First-principles data

HSE06 ΔSCF predicts that the mean line of the regular In atoms inside the amorphous InGaZnO4 in a stack of atomistic model 2 of the all-amorphous SiO2-on-InGaZnO4 stack (remark: one small model of the interface) has an In 3d binding energy relative to gas-phase InCl3 (solid referenced to the valence band maximum of amorphous InGaZnO4, gas to the vacuum level) of -10.94 eV.
r2SCAN ΔSCF on HSE06 geometries predicts that the mean line of the regular In atoms inside the amorphous In2O3 in a stack of amorphous In2O3 with an amorphous HfO2 overlayer (remark: one small model of the interface) has an In 3d binding energy relative to gas-phase InCl3 (solid referenced to the valence band maximum of amorphous In2O3, gas to the vacuum level) of -10.57 eV.